DFT results

eulytite (Bi4O12Si3), neutral Si monovacancy, simulation box of 38 atoms
functional: PBEsol
average displacement of first-nearest-neighbor atoms away from the defect site: 0.218 Å
maximum atomic displacement in the host lattice: 0.587 Å

ordered HgSe0.25S0.75 in P-43m
functional: LDA
cell volume per atom: 25.6 Å3/atom